SG4 run on monoclinic YSc4AlN6 [P2/m], point defect Al_Sc[0] (site 2 of 2), supercell size: 24 atoms finished: calculated width of the largest electronic gap close to E_F = 0.431 eV, calculated occupied-unoccupied gap = 0.431 eV